Simulation summary

the (102)[010] symmetric tilt grain boundary in β-Sn
functional: DFT-r2SCAN
remark: r2SCAN puts another bulk phase lower; a lower structure may exist; may depend on the cell's size
shortest Sn-Sn distance: 2.95 Å